DFT results

crystal; space group; method; result
LiPd₆ZnIn₄; P3̄m1, trigonal; r2SCAN; formation enthalpy -0.59 eV atom⁻¹
K₂PoF₆; P3̄1m, trigonal; PBEsol; D_calc 3.80 g/cm³
LiBaAs; P6₃/mmc, hexagonal; r2SCAN+rVV10; "D_calc 4.50 g/cm³; formation energy ΔE_cp relative to the most competing phases -50 meV atom⁻¹; atomization energy per atom 3.49 eV atom⁻¹"
TaSF₃; Immm, orthorhombic; r2SCAN; optical dielectric constant 8.43
CuIn₂Si₂As₅; P1, triclinic; HSE06; magnetic moment per atom 0.00 μB/atom
CaPd₂Zn₂; I4/mmm, tetragonal; r2SCAN; "D_calc 6.96 g/cm³; atomization energy per atom 3.22 eV atom⁻¹; density of states at the Fermi level 0.399 per eV per atom"
Rb4Au2O; I4/mmm; r2SCAN; magnetic moment per atom 0.00 μB/atom
Hf₂SiO₆; P312, trigonal; r2SCAN; "D_calc 8.24 g/cm³; formation energy ΔE_cp relative to the most competing phases 233 meV atom⁻¹; atomization energy per atom 7.16 eV atom⁻¹"